Simulation summary

With r²SCAN, we obtain for Au1 Bi1 Sn1 (space group P-43m, no. 215) an average volume per atom of 27.2 A^3/atom.